Compound & System & Theory & Remark & ω_max(Γ) [1/cm] \\
\hline
L12 AlPt3 & +1.6% isotropic strain within the (110) plane & r²SCAN & without LO-TO splitting & 209 \\